DFT results

hexagonal WB (P6̄m2) by r2SCAN -> E_form 0.1 eV atom⁻¹; vs lab value: WB (tetragonal, I41/amd): formation enthalpy -66.1 kJ/mol (298 K)
orthorhombic HgGe₅Si₂SbAs (Imm2) by r2SCAN -> average volume per atom 24 Å3/atom
trigonal CsInO (P3₁21) by r²SCAN+rVV10 -> D_calc 4.80 g cm⁻³, atomisation energy per atom 3.31 eV atom⁻¹
cubic BiSb₄S₈ (F4̄3m) by r²SCAN+rVV10 -> photon-energy span of the optically clear window above the lowest-lying plasmon mode 0.00 eV, photon-energy span of the hyperbolic band 0.00 eV, C*ab 4, L* colour parameter 68, a* -3, CIE 1976 colour parameter b* -1
Pd3SnO8 (P21/c) by r2SCAN -> average volume per atom 11 Å3/atom
rhombohedral Na₂Li₂Zn₁₅ (R3̄m) by r2SCAN -> ρ(300 K) 18 μΩ cm
monoclinic Na₄Li₂Lu₄O₉ (P2₁/m) by HSE06 -> calculated direct gap Eg^dir 4.63 eV, D_calc 6.33 g cm⁻³
HfTa3Ir4Sn4 (P-43m) by isotropic Eliashberg theory in r²SCAN -> r2SCAN-based critical temperature within the isotropic Migdal–Eliashberg formalism 0.4 K
tetragonal MgCdI₄ (I4̄), temperature: 300 by PET-OMat, anharmonic (SCPH), static frequency at 300 K, on a structure that the potential relaxed and DFT didn't -> static SCPH frequency of the lowest zone-center optical mode at 300 K using an MLIP 25 cm⁻¹
delafossite CuRhO₂, temperature: 300 by HSE06 -> phonon thermal conductivity along c at 300 K from Boltzmann transport calculations with the HSE06 hybrid functional 99.98 W/m-K
HfNb3O6 (R-3) by r²SCAN, at 300 K with vibrations -> r2SCAN volume at 300 K including vibrational effects 14.05 Å3/atom
rhombohedral CdI (R3̄m) by HSEsol -> calculated band gap 2.5 eV